Calculated properties

Task: estimate the r2SCAN meta-GGA result for GaAl4N2P3 (I-4m2, tetragonal) (remark: without LO-TO splitting).
Answer: highest zone-center phonon 615 cm⁻¹

Task: estimate the GGA-PBEsol result for TiO2 (Pna2_1, orthorhombic) (remark: without LO-TO splitting).
Answer: highest zone-center phonon 995 cm⁻¹
In experiments on TiO2 (rutile, P42/mnm), the highest zone-centre phonon is 826 cm⁻¹ (B2g, highest Raman-active mode).

Q: What does PET-OMat-S (machine-learned potential) give for YOs2Al2B (P4/mmm, tetragonal) (remark: without LO-TO splitting)?
A: The highest zone-center phonon is 632 cm⁻¹.

Q: What does HSE12s give for PtAu3 (Pm-3m, cubic) (in the unit cell of PtPd3) (remark: without LO-TO splitting)?
A: The highest zone-center phonon is 214 cm⁻¹.

Task: estimate the MACE-MPA-0 (machine-learned potential) result for Hf4AlN2Te (P-6m2, hexagonal) (remark: without LO-TO splitting).
Answer: highest zone-center phonon 415 cm⁻¹

Task: estimate the EAM (force field) result for Fe2CoPt3 (P2/m, monoclinic) (remark: without LO-TO splitting).
Answer: highest zone-center phonon 239 cm⁻¹

Q: What does GGA-PBEsol give for Cr3Si (Pm-3n) (-3% biaxial strain in the (111) plane, other dimensions held) (remark: without LO-TO splitting)?
A: The highest zone-center phonon is 476 cm⁻¹.

Q: What does DFT-LDA give for TiGe2 (I4/mmm, tetragonal) (in the unit cell of WGe2) (remark: without LO-TO splitting)?
A: The highest zone-center phonon is 238 cm⁻¹.

Task: estimate the GGA-PBEsol result for CoCN2 (P6_3/mmc, hexagonal) (biaxial ε∥ = -1%, (0001) plane) (remark: without LO-TO splitting).
Answer: highest zone-center phonon 1934 cm⁻¹

Q: What does r2SCAN meta-GGA give for Ba2H3Br (P-3m1, trigonal) (remark: without LO-TO splitting)?
A: The highest zone-center phonon is 901 cm⁻¹.

Q: What does HSE03 give for Fr2AgGaF6 (Fm-3m) (+1.5% biaxial strain in the (111) plane, other dimensions held) (remark: without LO-TO splitting)?
A: The highest zone-center phonon is 487 cm⁻¹.

Q: What does GGA-PBEsol give for Zr4GeSi (I422) (-4.5% biaxial strain in the (100) plane, other dimensions held) (remark: without LO-TO splitting)?
A: The highest zone-center phonon is 380 cm⁻¹.